{"compound": "monoclinic KNaSSe2", "space_group": "P21, #4", "method": "an optimally tuned hybrid (PBE-based, with a spin-orbit correction)", "calculated energy difference ΔE_g between the smallest direct and fundamental band gaps using the optimally tuned (OT) hybrid [eV]": 0.20}
{"compound": "Rb6(TeO3)TeF2", "space_group": "R3m", "method": "an optimally tuned hybrid (PBE-based, with a spin-orbit correction)", "calculated energy difference ΔE_g between the smallest direct and fundamental band gaps using the optimally tuned (OT) hybrid [eV]": 0.09}